First-principles data

CsRhSn2S6 (space group #162) | DFT (PBE) | density 3.60 g/cm³ | energy above competing phases -107 meV/atom | cohesive energy 3.81 eV/atom
Pr2CuScO6 (space group #14) | r2SCAN meta-GGA | density 6.54 g/cm³ | energy above competing phases 48 meV/atom
NiOs2Ir2 (space group #139) | r2SCAN meta-GGA | density 20.32 g/cm³ | energy above competing phases 112 meV/atom | cohesive energy 6.93 eV/atom | states at Fermi level 0.79 per eV per atom
Sm2Mg3Zn (space group #166) | r2SCAN meta-GGA | density 4.97 g/cm³ | energy above competing phases 44 meV/atom | states at Fermi level 0.82 per eV per atom
Ac5SbSe4 (space group P63/mmc) | r2SCAN+rVV10 | density 7.94 g/cm³ | cohesive energy 5.28 eV/atom
Ni6AlSe2 (space group #119) | DFT (PBE) | density 7.09 g/cm³ | energy above competing phases 140 meV/atom | cohesive energy 4.33 eV/atom | states at Fermi level 0.83 per eV per atom
Li8V9O12(AsO4)7 (space group #6) | r2SCAN+U | density 3.61 g/cm³ | energy above competing phases 32 meV/atom
Na2CrMoS4 (space group #10) | r2SCAN meta-GGA | density 3.65 g/cm³ | energy above competing phases 36 meV/atom | cohesive energy 4.02 eV/atom
Mg2Mn2Ta2O9 (space group P-3c1) | r2SCAN+U | density 6.51 g/cm³ | energy above competing phases -2 meV/atom
PdCl2 (space group #137) | r2SCAN+rVV10 | density 4.28 g/cm³ | energy above competing phases 394 meV/atom | cohesive energy 2.67 eV/atom; vs experiment: PdCl2 (phase not stated): density = 4 g/cm³ (291 K), cohesive energy = 2.83 eV per atom (heats of formation)
YBO3 (space group P212121) | r2SCAN meta-GGA | density 4.18 g/cm³ | energy above competing phases 35 meV/atom | cohesive energy 7.11 eV/atom
L12 Ti3Al | DFT (PBE) | density 4.26 g/cm³ | energy above competing phases 19 meV/atom | cohesive energy 5.08 eV/atom | states at Fermi level 1.02 per eV per atom; vs experiment: Ti3Al (α2, D0_19, P63/mmc): density = 4.183 g/cm³
Ni7Te4 (space group P-4m2) | r2SCAN meta-GGA | density 8.87 g/cm³ | energy above competing phases 108 meV/atom | cohesive energy 3.82 eV/atom | states at Fermi level 0.74 per eV per atom
CsAgF3 perovskite (space group I4/mcm) | DFT (PBE) | density 5.21 g/cm³ | energy above competing phases -36 meV/atom | cohesive energy 3.21 eV/atom | states at Fermi level 0.22 per eV per atom
CsZnFeF6 (space group Imma) | r2SCAN+U | density 4.31 g/cm³ | energy above competing phases -19 meV/atom
FeF2 (space group #164) | r2SCAN+rVV10 | density 4.37 g/cm³ | energy above competing phases 121 meV/atom | cohesive energy 4.50 eV/atom; vs experiment: FeF2 (P42/mnm): cohesive energy = 4.29 eV per atom (heats of formation); FeF2 (rutile, P42/mnm): density = 4.28 g/cm³